Calculated properties

BiFeO4 (Pnc2) by r2SCAN+U -> maximum atomic magnetic moment μ_max 3.97 μ_B, magnetic polarization J 0.00 T, FM stabilisation energy against the most favourable competing order -76 meV per magnetic atom
Li2NdCuOSeS (Pmmn), nitrogen replacing oxygen by a hydrogen-like model (on r2SCAN+rVV10's band mass) (remark: a hydrogen-like estimate; 4f levels left out) -> defect acceptor level above the VBM (DD-RSH-CAM) 0.05 eV, distance of the deepest charge transition level from the closer band edge, calculated with DD-RSH-CAM 0.05 eV